{"formula": "MgGeN2", "sg": "P3m1", "case": "+2.25% shear strain between [1-100] and [0001]", "xc": "PBE", "remark": "without LO-TO splitting", "highest Γ-point phonon frequency [cm^-1]": 794}